Simulation summary

r2SCAN meta-GGA run on Ba2Pt3PdGa4 (C222) finished: density of states within about 0.4 eV of the Fermi level = 0.505 states/eV per atom
r2SCAN meta-GGA run on intermetallic Nb₃W₂Mo (P4mm), neutral Mo antisite on the Nb site (Mo_Nb) (next to 4 Mo and 4 W), simulation box of 24 atoms finished: density of states within about 0.4 eV of the Fermi level = 0.618 states/eV per atom
DFT (PBEsol) run on silver indium selenide (AgInSe₂) (R3̄m), Co-for-Ag substitution (Co_Ag), substituted fraction x = 1/7 finished: density of states within about 0.4 eV of the Fermi level = 0.291 states/eV per atom
DFT (PBEsol) run on PdCu₂GeSe₄ (I4̄2m), As-for-Se substitution (As_Se), substituted fraction x = 1/16 finished: density of states within about 0.4 eV of the Fermi level = 0.520 states/eV per atom
r²SCAN-L run on intermetallic La₂RuZn₃ (R3̄m) finished: density of states within about 0.4 eV of the Fermi level = 0.780 states/eV per atom
r²SCAN-L run on Zr2PdAu3 (P4mm), neutral Zr-on-Au antisite (next to 5 Au and 5 Zr), 24-atom cell finished: density of states within about 0.4 eV of the Fermi level = 0.672 states/eV per atom
mBEEF run on Pt2AgB (P21/m) finished: density of states within about 0.4 eV of the Fermi level = 0.252 states/eV per atom
HSE06 hybrid DFT run on iron boride (Fe₇B₃) (P6₃mc), S-for-B substitution (S_B), substituted fraction x = 1/12 finished: density of states within about 0.4 eV of the Fermi level = 0.266 states/eV per atom, spin polarisation near the Fermi level = -32.48 %, net spin moment of the cell = 68.24 μB, largest spin moment on one atom = 2.803 μB
MS-PBEl run on intermetallic LaAu₄Ag₂ (I4/mmm) finished: density of states within about 0.4 eV of the Fermi level = 0.469 states/eV per atom
WC run on intermetallic BaMg₆Ag₄ (P6̄m2), Al-for-Mg substitution (Al_Mg) (11-fold site), substituted fraction x = 1/18 finished: density of states within about 0.4 eV of the Fermi level = 0.516 states/eV per atom
PBEsol+U run on strontium tantalum titanium oxide (Sr₃Ta₂TiO₉) (P3̄m1) finished: density of states within about 0.4 eV of the Fermi level = 0.224 states/eV per atom
DFT (PBEsol) run on BaCaMgAu2 (I-4m2), neutral Au vacancy, 25-atom cell finished: density of states within about 0.4 eV of the Fermi level = 0.644 states/eV per atom